DFT results

Y3ZrSb5 (P63/mcm) | DFT-r2SCAN | total magnetic moment per atom 0.0 Bohr magnetons per atom
cubic IrLi (Pm-3m) | DFT-PBE | total magnetic moment per atom 0.0 Bohr magnetons per atom
CuF3 (P6/mmm) | DFT-r2SCAN | total magnetic moment per atom 0.0 Bohr magnetons per atom
hexagonal Co3UB2 (P6/mmm) | DFT-r2SCAN | total magnetic moment per atom 0.3 Bohr magnetons per atom
rhombohedral lanthanum ferrite (R-3c) | DFT-PBEsol | total magnetic moment per atom 0.6 Bohr magnetons per atom; vs experimental value: LaFeO3 (orthorhombic perovskite, Pnma): saturation moment per atom 0.0088 μB (single crystal, in a saturating field, weak ferromagnetic moment of canted antiferromagnet)
rhombohedral MoKCl4 (R3) | DFT-r2SCAN | total magnetic moment per atom 0.0 Bohr magnetons per atom
tetragonal AgGdSb2 (P4/nmm) | DFT-r2SCAN | total magnetic moment per atom 0.0 Bohr magnetons per atom
orthorhombic HfCo2Si (Pnma) | r2SCAN+rVV10 (remark: the magnetic order is undecided) | total magnetic moment per atom 0.0 Bohr magnetons per atom
triclinic CrCu3I4Br2 (P1) | r2SCAN+rVV10 | total magnetic moment per atom 0.3 Bohr magnetons per atom
tetragonal sodium zinc antimonide (P4/nmm) | DFT-PBE | total magnetic moment per atom 0.0 Bohr magnetons per atom
triclinic TiBeCa3N4 (P-1) | DFT-r2SCAN | total magnetic moment per atom 0.0 Bohr magnetons per atom
monoclinic Zr2Se3I (P21/m) | r2SCAN+rVV10 | total magnetic moment per atom 0.0 Bohr magnetons per atom
monoclinic AgCsCl2 (C2/c) | DFT-r2SCAN | total magnetic moment per atom 0.0 Bohr magnetons per atom
Tl2MnVCl6 (R-3) | r2SCAN+U | total magnetic moment per atom 0.8 Bohr magnetons per atom
orthorhombic SiO2HF (P212121) | r2SCAN+rVV10 | total magnetic moment per atom 0.0 Bohr magnetons per atom
Li4Ni3Mn3O10 (P-1) | r2SCAN+rVV10 | total magnetic moment per atom 0.3 Bohr magnetons per atom